Ga2 Mo12 Ni1 Pt1 [Fm-3, No. 202] / r2SCAN / density of states within about 0.4 eV of the Fermi level: 0.689 states/eV per atom / energy of mixing from Mo6PtGa and Mo6NiGa in the Pm-3 structure: -1.218 meV/atom